* vanadium manganese selenide VMn2Se3 (space group Pm), Fe(Mn) (8-fold site), substituted fraction x = 1/8: PBEsol total magnetic moment per cell 1.001 μB, highest spin moment of any atom 3.796 μB
* TlCdSbBr6 (space group P312), H(i)^{0}, 27-site supercell: LDA total magnetic moment per cell 1 μB, highest spin moment of any atom 0.331 μB
* IrRhCoAl3 intermetallic (space group Pmm2), V(Co)^{0} (site 1 of 2), 48-site supercell: PBEsol (remark: doubtful) total magnetic moment per cell 0.000 μB
* InAlSe3, As substituting for Se (next to 3 Al) in a sheet, 8.33% As: PBEsol (remark: doubtful: the moment doesn't fit the electron count, so bands are partly filled on this k-mesh) total magnetic moment per cell 0.778 μB, highest spin moment of any atom 0.114 μB
* cadmium selenide CdSe (space group R3m), V(Cd)^{0} (site 3 of 3), 24-site supercell: PBEsol (remark: doubtful: the moment doesn't fit the electron count, so bands are partly filled on this k-mesh) total magnetic moment per cell 0.641 μB, highest spin moment of any atom 0.084 μB
* cerium iron arsenide CeFe4As12 (space group Im-3), V(Fe)^{0}, 34-site supercell: PBEsol (remark: doubtful: the moment doesn't fit the electron count, so bands are partly filled on this k-mesh) total magnetic moment per cell 0.973 μB, highest spin moment of any atom 0.281 μB
* magnesium cadmium zinc oxide Mg3CdZn2O6 (space group C222), V(Zn)^{0}, 48-site supercell: TASK total magnetic moment per cell 1.999 μB, highest spin moment of any atom 0.415 μB
* Bi2O2Se (space group I4/mmm), Re(Bi), substituted fraction x = 1/18: TM total magnetic moment per cell 1.926 μB, highest spin moment of any atom 1.461 μB